Calculated properties

Calculations on TiNbAuAl (Pmmm, No. 47) with r2SCAN yield an abs(m$_{spin}$) on Ti (SOC) of 0.49 Bohr magnetons.
Calculations on Y$_{2}$VNi$_{9}$ (P4/mmm, No. 123) with r2SCAN yield a net magnetic moment μ of 0.00 μB/atom.
With r2SCAN, we obtain for Hf$_{4}$C$_{2}$As (Cmcm, No. 63) a Bader partial charge averaged over Hf sites of 1.59 e, a Bader partial charge averaged over C sites of -2.26 e and a Bader partial charge averaged over As sites of -1.80 e.
With r2SCAN, we obtain for Ru$_{2}$WAl (P4/mmm, No. 123) a C11 of 411 GPa, a C12 of 191 GPa, a C13 of 217 GPa, a C33 of 389 GPa, a C44 of 173 GPa and a C66 of 169 GPa.
Calculations on C$_{26}$H$_{22}$N$_{2}$O$_{10}$S$_{2}$ (P$\bar{1}$, No. 2) with r²SCAN+rVV10 yield a band gap pressure coefficient of -16.9 meV/GPa, a computed volumetric deformation potential of the energy gap of 0.27 eV, a computed hydrostatic deformation potential of the lowest direct gap (dE/d ln V) of 0.09 eV and a B of 15.8 GPa.
With r2SCAN, we obtain for Y$_{2}$Ni$_{4}$Ge$_{3}$Sb (P$\bar{4}$m2, No. 115) an optical absorption per unit volume of a small spherical particle in water between 400 and 700 nm of 19 μm²/μm³ and an optical absorption per unit volume of a small spherical particle in water between 700 and 1350 nm of 7.4 μm²/μm³.
With r2SCAN, we obtain for KNb$_{3}$O$_{8}$ (Cmcm, No. 63) a C11 of 222 GPa, a C12 of 44.3 GPa, a C13 of 52.1 GPa, a C22 of 75.1 GPa, a C23 of 37.4 GPa and a C33 of 106 GPa.
Calculations on Rb$_{3}$TbDy$_{2}$O$_{6}$ (C2/m, No. 12) with r²SCAN shifted to the HSE06 gap yield a long-wavelength refractive index of 1.83, a high-frequency dielectric constant of 3.36, a n(589 nm) of 1.86, a long-wavelength birefringence of 0.064, a double refraction for 589 nm light of 0.069 and an Abbe's number of 41.